DFT results

Crystal & Space group & System & Functional & Remark & Result & measured \\
\hline
Ba$_4$Hf$_3$O$_{10}$S$_2$Zr & P4mm & +2% biaxial strain parallel to (001) & MACE-MPA-0 (machine-learned potential) & - & strain energy 11.39 meV per atom; mean biaxial stress (tension positive) 5.270 GPa & - \\
Hf2Ta3CrC6 & Cm & - & optB88-vdW & - & magnetic moment 0.2 Bohr magnetons per atom & - \\
GeNiSi & F-43m & - & PET-OMat-S (machine-learned potential) & - & bulk modulus B$_0$ 131 GPa & - \\
Al$_5$Ta & P6$_3$22 & - & TPSS & doubtful & density of states within about 0.4 eV of the Fermi energy 0.465 states/eV per atom & - \\
NbSe$_2$ & - & sheet & r2SCAN meta-GGA & - & WF 5.0 eV & - \\
NNb & Fm$\bar{3}$m & - & DFT (PBE) & - & mass density 8.230 g/cm³; average nearest-neighbor distance 2.209 Å; lattice constant a 4.419 Å; avg. NN distance at the Nb site (6 neighbors) 2.209 Å & density = 8.47 g/cm³ (cubic, 298 K), a = 4.41 Å (NaCl type (B1)) \\
BaO$_2$STi & P4/mmm & - & AM05 & - & calculated bandgap energy 0.6 eV & - \\
N$_3$Ti$_2$Zr & I4/mmm & +2% biaxial strain parallel to (001) & r2SCAN meta-GGA & - & cell volume per atom 11 Å³ per atom & - \\
AsGa$_4$N$_2$P & I$\bar{4}$2m & +1% biaxial strain parallel to (110) & vdW-DF-C09 & - & calculated bandgap energy 0.0 eV & - \\
ordered CdSe$_{0.5}$Te$_{0.5}$ & P3m1 & - & DFT (PBEsol) & - & cell volume per atom 32 Å³ per atom & - \\
ClNZr & - & sheet, uniaxially strained in-plane by +1.5%, normal to a shortest lattice vector & DFT (PBEsol) & - & EA 4.8 eV & - \\
SrGaAlTe4 & I222 & - & DFT-LDA & - & directionally averaged hole effective mass (harmonic mean) 0.261 m_0 & - \\
Ti2Nb2MoC5 & R-3m & - & DFT-LDA & - & E$_{form}$ -0.7 eV/atom & - \\
Pt6GaSb & P4/mmm & - & PET-OMAD-S (machine-learned potential) & - & stiffness matrix element C44 57.34 GPa; ν$_{VRH}$ 0.379; longitudinal acoustic velocity (polycrystalline average) 3.911 km/s; v$_t$ (polycrystal) 1.728 km/s; elastic Debye temperature θ$_D$ 232.8 K & - \\
Co$_7$Cu & Cmm2 & - & DFT (PBE) & - & mass density 9.001 g/cm³; average nearest-neighbor distance 2.474 Å; lattice constant a 5.001 Å; unit cell dimension b 8.097 Å; lattice constant c 4.339 Å; avg. NN distance at the Cu site (12 neighbors) 2.500 Å & - \\
Cd$_6$S$_3$SeTe$_2$ & P3m1 & +4.5% biaxial strain parallel to (0001) & Stillinger-Weber (force field) & - & cell volume per atom 30 Å³ per atom & - \\